First-principles data

compound; symmetry; theory; mean atomic volume [Å3/atom]
Gd4P2Se3; Immm; PBE; 27.2